DFT results

Formula; Functional; Density of states within about 0.2 eV of the Fermi level [states/eV per atom]
hexagonal RuScSi; HSE; 0.133